At the PBEsol on HSE06 geometries level, a Sn–Cu defect pair (Sn_Zn–Cu_Zn) in B4 zinc oxide (charge +2, spin 1/2, about C1 symmetry, nucleus: Cu with 4 O at 1.89 to 2.30 Å, part of the defect and with the most spin) (remark: transition-metal guests' couplings missed their lab check; much of the isotropic part may be the PAW potential's error; the orbital term is left out, and may be large) shows a Fermi contact contribution to the ⁶³Cu hyperfine coupling of -172 MHz.